Cu3IrZn8 [Pm-3m] was studied in PET-OMat-S (machine-learned potential), where its bulk modulus B$_0$ equals 74 GPa. Within PET-MAD-S 1.6+D3(BJ) (machine-learned potential), trigonal TeAsI [P3m1] is found to have a bulk modulus B$_0$ of 24 GPa. tetragonal AgNaIn$_2$Te$_4$ [I$\bar{4}$] was studied in PET-OMat-S+D3(BJ) (machine-learned potential), where its bulk modulus B$_0$ equals 32 GPa. rhombohedral Ge$_6$H$_{12}$N$_3$OP [R3m] was studied in rVV10, where its bulk modulus B$_0$ equals 13 GPa. monoclinic ZnWS$_4$ [P2/c] was studied in PBEsol, where its bulk modulus B$_0$ equals 27 GPa. hexagonal Gd$_3$Ag$_3$Si$_2$Ge [P$\bar{6}$2m] was studied in r2SCAN, where its bulk modulus B$_0$ equals 89 GPa. Within PBEsol, Ba2TiO3H [Immm] is found to have a bulk modulus B$_0$ of 98 GPa. tetragonal ordered Mg$_{0.5}$Cd$_{0.5}$O [P4/mmm] was studied in MACE-MPA-0 (machine-learned potential), where its bulk modulus B$_0$ equals 138 GPa. rhombohedral LuCr$_2$AlO$_6$ [R3] was studied in r2SCAN, where its bulk modulus B$_0$ equals 215 GPa. Within MACE-MPA-0 (machine-learned potential), tetragonal Ta$_2$MnFeIr$_2$Al$_2$ [P$\bar{4}$m2] is found to have a bulk modulus B$_0$ of 237 GPa. Within PET-OMat-S (machine-learned potential), cubic RuPdSb [F$\bar{4}$3m] is found to have a bulk modulus B$_0$ of 149 GPa. trigonal GeBi$_2$Sb$_2$Te$_7$ [P$\bar{3}$m1] was studied in rVV10, where its bulk modulus B$_0$ equals 36 GPa.